[r2SCAN with semicore states] amorphous InGaZnO4 (cooled at 3 K/ps), In atom (bonded to 6 O at 2.07 to 2.30 Å), defect-free, quenched sample 7 (remark: such values missed their lab check, which had only other elements; a learned potential made the glass): ¹¹⁵In C_Q = -164 MHz
[LAK] substitutional F on the O site in the TiN(001)/m-ZrO₂(010)/TiN(001) MIM stack, O-rich by 5.5 per nm², in monoclinic ZrO₂, 7.3 Å from the outermost electrode layer at interface 1, site with 3 Zr nearest neighbours, areal density 9.2×10¹³ cm⁻² (remark: one site in one model; not checked against measurements): E_f(EF,electrode) relative to molecular F₂ and molecular O₂ = -0.42 eV
[r2SCAN] Mo(Re) Σ3 (111)/[11̄0] symmetric tilt grain boundary, bcc Mo host with Re at the boundary, replacing Mo at the most open boundary site, coverage of one solute atom per 0.69 nm² (remark: this method missed its lab check): dopant or impurity segregation energy, bulk Mo substitutional site as zero (negative if trapped) = -0.14 eV
[r2SCAN] Cu in Fm3̄m, #225, Mg_Cu-C_i pair, 108 atoms in the defect-free supercell: Mg–C interatomic distance (most energetically favourable geometry identified) = 3.03 angstrom
[RPBE on rescaled r2SCAN geometries] excess nitrogen atom in a-WSi₂, averaged over cells, excluding ZPE (remark: not checked against measurements; for H in metallic glasses such barriers are mostly above the measured ones; a learned potential made the glass): activation energy Qp for permeation from gaseous N₂ on a per-atom basis = 1.62 eV, Ea for diffusion = 1.93 eV
[transition-state theory on r2SCAN+rVV10] amorphous Si₂N₂O network, reaction Si-O + H2O → Si-OH + H-O of one molecule with one Si-O bond, single typical site: bond length 1.61 Å, Si under attack with 3 O and 1 N neighbors, departing O with 2 Si neighbors and a bond angle of 122° (remark: not checked against measurements; a learned potential made the glass; the attacked bond doesn't fully break; no tunnelling or back reaction): log₁₀(k0/s⁻¹) at 900 °C, with the zero-point term absorbed into the prefactor k0 = 13.0
[optB88-vdW//rev-vdW-DF2] the reaction CCHCH2CCCH2CHC* → CCHCH2CCCHCHC* + H* on Rh(211) (remark: not checked against measurements): reaction energy with each species adsorbed separately = -0.47 eV
[HSE06 on r2SCAN geometries] amorphous In-Zn oxide (In:Zn = 1:3), O atom (of a hydroxyl; neighbours Zn at 2.00 Å (which has 4 O), Zn at 2.17 Å (4 O), In at 2.33 Å (4 O); H at 0.977 Å; 0.98 Å from the defect) at interstitial H (charge -1; as a hydroxyl; nearest metals Zn at 2.4 Å, Zn at 2.5 Å, Zn at 2.6 Å, Zn at 2.6 Å and Zn at 2.7 Å) (remark: such values missed their lab check; a learned potential made the glass; it may ionize in a larger cell; metals trap two of the electrons, and in HSE06 such forms are almost never as stable as charge +1): electric quadrupole coupling constant C_Q of the O-17 nucleus = -5.71 MHz, electric field gradient asymmetry parameter = 0.39
[r2SCAN+rVV10] PCl3 adsorbed on Si(100)-(2×1), with one H on each dimer atom, coverage 0.85 per nm², intact (remark: not checked against measurements; at best metastable, as a reacted form is lower in r2SCAN+rVV10): adsorption energy (negative if bound) = -0.32 eV
[r2SCAN] polar orthorhombic (Pca21) HfO₂ with Be on 6.25% of the cation sites and compensating vacancies on 3.12% of the O sites, 0 GPa, Hf₃₀Be₂O₆₂ quasirandom supercell, single configuration: mean static k value at fixed strain = 21.7, clamped static relative permittivity along a (long axis) = 18.7, static dielectric constant along b at fixed strain = 23.0, low-frequency dielectric constant along [001], the polar axis, at constant strain = 23.3
[HSE06-D3//r2SCAN+rVV10] trisilylamine adsorbed on bare anatase TiO2(101), molecularly adsorbed at 0.86 per nm² (remark: not checked against measurements; at best metastable, as a reacted form is lower in r2SCAN+rVV10): adsorption energy (negative if bound) = -1.17 eV
[r2SCAN+rVV10] α-quartz SiO2(0001) with 9.7 F per nm², etch step (*O)SiF3 + CF2(g) → SiF3-CF2-*O (CF2 inserting into the Si-O back bond; once the site has reacted with 1 HF), 1.44 nm² cell (remark: this method missed its lab check on barriers): barrier height ΔE‡ above the adsorbed pre-reaction complex = 1.09 eV, saddle-point energy relative to the separated-reactant asymptote = 0.83 eV, backward activation energy Ea,b = 1.48 eV, overall reaction barrier, taken as the greatest climb from any state to one after it = 1.09 eV
[r2SCAN+rVV10] GaN(0001) with a mixed termination of 75% Ga–OH and 25% Ga–H₂O, after Br replaces 1.0 × 10¹⁴ OH per cm², 1.05 nm² slab cell (remark: the polar slab has an unscreened field; the starting surface has a lower form): mean net atomic charge (Bader) of added Br with 1 Ga neighbours = -0.58 e, mean Br-Ga bond length for added Br bonded to 1 Ga = 2.360 angstrom
[r2SCAN+rVV10] polar orthorhombic (Pca21) HfO2 with Sr on 3.12% of the cation sites and compensating vacancies on 1.56% of the O sites, (001) film at -3% biaxial strain, one quasi-random Hf31SrO63 cell, single domain, axis 1 the long one and 3 along the polarization as counted from fluorite (remark: not checked against measurements): elastic stiffness coefficient c44 (Voigt notation) = 101 GPa, elastic stiffness coefficient c55 (Voigt notation) = 106 GPa, elastic stiffness coefficient c66 (Voigt notation) = 150 GPa
[LAK on r2SCAN geometries] non-crystalline In–Ga–Zn oxide with [In]:[Ga]:[Zn] = 2:3:1, O atom (bonded to 3 In and 1 Zn; 2.65 Å from the defect) at an O vacancy holding one H (charge -1; as H on metal; the missing O was bonded to 2 In, 1 Ga and 1 Zn; nearest metals In at 1.5 Å, In at 1.8 Å, In at 2.6 Å, In at 2.8 Å and Ga at 3.4 Å) (remark: such values missed their lab check; a learned potential made the glass; metals trap two of the electrons, and in HSE06 such forms are almost never as stable as charge +1): electric quadrupole coupling constant C_Q of the O-17 nucleus = -3.03 MHz
[HSE06//r2SCAN+rVV10] hydroxylated β-Ga₂O₃(010) (starting terminal/bridging OH = 5.8/5.8 nm⁻²) with F substituting for OH at a coverage of 2.9 F nm⁻², 1.37 nm² slab cell: VBM of the upper half of the slab vs. vacuum = -8.52 eV, E_LUMO − E_vac for the upper half of the slab = -3.85 eV